Calculated properties

With vdW-DF3-opt1, we obtain for Ca2AuGa in Fm-3m a formation energy of -0.65 eV/atom.
Calculations on orthorhombic Sc₂S₂Se in Immm, orthorhombic with optB86b-vdW (remark: doubtful: it includes the strain energy of another functional's geometry) yield a formation energy of -1.98 eV/atom.
Calculations on tetragonal Pd₅In₇ in I4mm, tetragonal with HSE06 hybrid DFT yield a formation energy of -0.60 eV/atom.
With DFT (PBEsol), we obtain for triclinic ZrTiS₄ in P1̄, triclinic a formation energy of -1.41 eV/atom.
With HSE06 hybrid DFT, we obtain for Mo2GeSi3 in P4/nmm (remark: doubtful: it includes the strain energy of another functional's geometry) a formation energy of -0.44 eV/atom.
Calculations on tetragonal Sc₃In₂Al in P4/mmm, tetragonal with HSE06 hybrid DFT yield a formation energy of -0.50 eV/atom.
Calculations on HfGe in Fm-3m with RPA@r2SCAN yield a formation energy of -0.57 eV/atom.
Calculations on monoclinic MgIn₂O₄ in P2₁/m, monoclinic with DFT-LDA (remark: doubtful: it includes the strain energy of another functional's geometry) yield a formation energy of -2.06 eV/atom.